Computed values

| Compound | System | Functional | Result |
|---|---|---|---|
| gaseous NFCl | name: chlorofluoronitrogen | ωB97X-D3(BJ) | N-F distance 1.357 Å; N-Cl distance 1.683 Å; Cl-N-F angle 107 degrees |
| gaseous NF2Br | name: bromodifluoroamine | ωB97X-D3(BJ) | N-F distance (center to ligand) 1.376 Å; N-Br distance 1.913 Å; Br-N-F angle 105 degrees; F-N-F angle 102 degrees |